r2SCAN meta-GGA predicts that VPt8 in I4/mmm has a formation energy per atom of -0.30 eV per atom.
r2SCAN meta-GGA gives Co3Au3Sn2 in P-4m2, No. 115 (remark: doubtful) a formation energy per atom of 0.18 eV per atom.
mBEEF gives Ni3Au4 in I4/mmm, No. 139 (spins ferromagnetic) (remark: doubtful: it includes the strain energy of another functional's geometry) a formation energy per atom of 0.05 eV per atom.
HSE06 hybrid DFT gives Ti4CdAg in Pmmn a formation energy per atom of -0.05 eV per atom.
r2SCAN meta-GGA gives Ba2Zn7Al in P-4m2, No. 115 a formation energy per atom of -0.21 eV per atom.
SCAN gives ScInO3 in R-3, No. 148 (remark: doubtful: it includes the strain energy of another functional's geometry) a formation energy per atom of -2.78 eV per atom.
DFT (PBEsol) predicts that Sc4TiMnCo6 in P-3m1, No. 164 has a formation energy per atom of -0.34 eV per atom.
DFT (PBEsol) predicts that Y4GaInN6 in C2/m, No. 12 has a formation energy per atom of -1.19 eV per atom.
HSE06 hybrid DFT predicts that V10Ru in C2/m, No. 12 has a formation energy per atom of -0.19 eV per atom.
DFT (PBEsol) gives Ta5Nb4 in I4/mmm, No. 139 a formation energy per atom of 0.00 eV per atom.
rev-vdW-DF2 gives ScCuP2Se6 in P-31c, No. 163 a formation energy per atom of -0.48 eV per atom.
DFT (PBEsol) gives Cu5Si (pentacopper silicide) in C2/m, No. 12 a formation energy per atom of -0.08 eV per atom.